Computed values

With LAK with a full core hole on r²SCAN geometries, we obtain for an O atom (neighbours Ga at 1.91 Å (which has 5 O), Zn at 1.97 Å (4 O), Zn at 2.13 Å (4 O), In at 2.15 Å (5 O)) in low-density amorphous InGaZnO₄ (5.53 g/cm³) (defect-free, melt-quenched sample 5, broadened by 1 eV, energy scale aligned to the experimental peak of ZnO) (remark: not checked against measurements; a learned potential made the glass) a peak cross-section of the O K-edge absorption (the only peak) of 1.18 Mb.